compound	system	method	remark	result
gas-phase reaction Ta(NtBu)(NEtMe)3 + HF → Ta(NtBu)F(NEtMe)2 + HNEtMe	-	r2SCAN-D4//PBE0-D3(BJ)	not checked against measurements	reaction enthalpy at 298 K -98.9 kJ/mol
O-deficient, Ga-doped monoclinic HfO2 (P21/c), 18.8% of cation sites holding Ga and 4.69% of O sites empty for charge neutrality	stress-free, one quasi-random Hf26Ga6O61 cell	DFT-PBEsol	not checked against measurements	shortest edge of the pseudocubic cell 5.090 Å; middle edge of the pseudocubic cell 5.105 Å; longest edge of the pseudocubic cell 5.268 Å
the gas-phase dissociative ionization e⁻ + GeF3 → GeF2⁺ + F + 2 e⁻	-	r2SCAN-D4//ωB97X-D3(BJ)	not checked against measurements	thermochemical threshold energy at 0 K 14.42 eV
dissociative ionization of gaseous YOBr into YBr + O⁺ + 2 e⁻ by electron impact	-	B2GP-PLYP-D3(BJ)//ωB97X-D3(BJ)	not checked against measurements	thermochemical threshold energy at 0 K 20.33 eV
the reaction Ta(CO)3* → Ta(CO)2* + CO* on Si-terminated TaSi2(10-12)	-	harmonic transition-state theory on RPBE//rev-vdW-DF2	-	log10 of the forward rate constant in s⁻¹ (200 °C) 7.5; log10 of the forward rate constant in s⁻¹ (300 °C) 8.3; log10 of the forward rate constant in s⁻¹ (400 °C) 8.9; log10 of the backward rate constant in s⁻¹ (300 °C, per site at unit coverages) 8.3
dissociative ionization of gaseous LaOCl into LaO + Cl⁺ + 2 e⁻ by electron impact	-	ωB97M-V//ωB97X-D3(BJ)	not checked against measurements	thermochemical threshold energy at 0 K 17.99 eV
β-Si3N4(0001) with 6.0 OH/nm² and 6.0 NH/nm²	reaction O-H* + HfCp2Me2 → O-Hf(C5H5)Me2* + CpH (HfCp2Me2 = bis(cyclopentadienyl)dimethylhafnium), 1.50 nm² cell	rev-vdW-DF2//r2SCAN+rVV10	r2SCAN+rVV10 missed its lab check on barriers; the slab has a lower form	activation barrier (from the adsorbed state) 1.65 eV; transition-state energy (relative to the separated reactants) 1.07 eV
Ta(NMe2)5 adsorbed on bare anatase TiO2(101)	coverage 0.52 per nm², intact	HSE06-D3//r2SCAN+rVV10	not checked against measurements	adsorption energy (negative if bound) -1.72 eV